Calculated properties

- N on O's site with added H near the interface of amorphous Al2O3 on ZnO(11-20), 2.3 Å into the ZnO from interface 1: TASK (remark: one site in one model; shallow levels aren't counted; the passivant doesn't stay bonded at the defect) preferred charge state in the p-type limit (Fermi level at the ZnO VBM) 1 e, stable charge state at the CBM of ZnO 0.00 e